Calculations on Be8HgCd7Ge16P32 (I-4) with r2SCANh yield a net magnetization of 0.0 μB per atom.
Calculations on NdMnSi (P4/nmm) with r²SCAN yield a mass density of 6.00 g/cm^3 and an E_hull (compound itself excluded from the hull) of -57 meV per atom.
Calculations on the (100) surface of Cd2TiO4 (Fd-3m) with r²SCAN yield a VBM depth below vacuum of 6.9 eV.
Calculations on ilmenite ZnSnO3 with derived from a search for surface states (r2SCAN) yield a surface band gap as a percentage of the bulk gap at the semi-local level of 99 %.
Calculations on Sc2V4O9 (No. 165) with r²SCAN yield a bulk modulus B0 of 204 GPa.
With r2SCAN+D4, we obtain for Sb2S (P-3m1) a mean atomic volume of 28 Å³ per atom.
With the study of adsorption in HSE06 (starting from r2SCAN's structures), we obtain for a (001)-oriented Cu2CdSiS4 surface (No. 121) (slab: large) a DFT-HSE06 adsorption energy of atomic hydrogen of 1.45 eV.
With PET-MAD, in a cluster expansion on structures that the potential relaxed and DFT didn't, we obtain for Ag3Hg2In3Te8 (No. 81) (pair: Ag Hg) a critical temperature for disordering predicted by a machine-learned interatomic potential's cluster expansion of 770 K, an anti-site defect concentration at T = 1000 K (MLIP-trained CE) of 29.8 % and an ordering energy from an MLIP-based cluster expansion of 18 meV per atom.
Calculations on La2Zn2O5 (Pnma) with r2SCAN (on a learned potential's structures, which DFT didn't relax again where its forces were small, with any size correction from that potential's own relaxations) yield a migration energy Em of Cu_i along the easiest route of 0.532 eV.
Calculations on the (001) surface of Ca2CrNbO6 (P21/c) with r2SCAN+U yield a ΔE_H* (anion site) of -0.21 eV.
With HSE06 with spin-orbit coupling where it matters, averaged at 300 K, over all directions, we obtain for HgZn2Se2S (No. 36) an average effective mass of holes with the HSE06 hybrid functional of 0.73 m0.
With HSE06, we obtain for Y3InO6 (No. 148) an electron complexity factor (HSE06) of 1, a HSE06 electron effective mass along the lightest direction of 0.45 m0, a HSE06 electron effective mass along the heaviest direction of 0.51 m0, a min[E_CB2(k) − E_CB1(k)] for k near the CBM (HSE06) of 1.29 eV, an assured n-type complexity factor calculated with the HSE06 hybrid functional of 1 and an assured m*_DOS,e (HSE06) of 0.46 m0.
With optB86b-vdW, we obtain for 1T-TiTe2 a formation enthalpy of -0.7 eV per atom. Experiment gives it a formation enthalpy of -50.9 kcal/mol.
Calculations on MgCu2Ge2 (No. 139) with r²SCAN yield a mean atomic volume of 16 Å³ per atom.
With r²SCAN, we obtain for Bi4B6O15 (No. 15) a net magnetization of 0.0 μB per atom.
With the study of a defect in DD-RSH-CAM (with r2SCAN's lattice and size correction), we obtain for the N_{O} defect in SiO2 (No. 72) a donor level below the CBM (DD-RSH-CAM) of 7.52 eV, a defect acceptor level above the VBM (DD-RSH-CAM) of 6.04 eV and a DD-RSH-CAM depth of the defect's deepest level from the nearer band edge of 4.86 eV.